Computed values

We ran rev-vdW-DF2 on the reaction Al(N(CH3)2)(dmap)* → Al(N(CH3)2)* + dmap* on Al/Cu-terminated θ-CuAl2(101) (dmap: 1-dimethylamino-2-propoxide) (remark: DFT didn't follow the whole path) and found that its Al–N distance in the transition state, breaking bond is 3.09 angstrom, its magnitude of the imaginary frequency at the transition state in the rigid-slab approximation is 49 cm⁻¹, its total net Bader charge of the adsorbed species in the TS geometry is -0.32 e and its zero-point energy contribution to the forward activation barrier is -0.08 eV.
We ran rev-vdW-DF2 on the reaction Al(N(CH3)2)(acac)* → Al(acac)* + N(CH3)2* on Al-terminated NiAl(100) (acac: acetylacetonate) and found that its Al–N distance in the transition state, breaking bond is 3.29 angstrom, its magnitude of the imaginary frequency at the transition state in the rigid-slab approximation is 106 cm⁻¹, its total net Bader charge of the adsorbed species in the TS geometry is -2.50 e and its zero-point energy contribution to the forward activation barrier is 0.00 eV.
We ran rev-vdW-DF2 on the reaction Al(N(CH3)2)2(Cp)* → Al(N(CH3)2)(Cp)* + N(CH3)2* on Al-terminated D023-ZrAl3(110) and found that its Al–N distance in the transition state, breaking bond is 2.91 angstrom, its magnitude of the imaginary frequency at the transition state in the rigid-slab approximation is 119 cm⁻¹, its total net Bader charge of the adsorbed species in the TS geometry is -1.40 e and its zero-point energy contribution to the forward activation barrier is -0.05 eV.
We ran rev-vdW-DF2 on the reaction Al(N(CH3)2)Cl2* → AlCl2* + N(CH3)2* on Al/Cu-terminated η2-CuAl(001) (axes b < c < a) and found that its Al–N distance in the transition state, breaking bond is 4.53 angstrom, its magnitude of the imaginary frequency at the transition state in the rigid-slab approximation is 60 cm⁻¹, its total net Bader charge of the adsorbed species in the TS geometry is -0.74 e and its zero-point energy contribution to the forward activation barrier is -0.09 eV.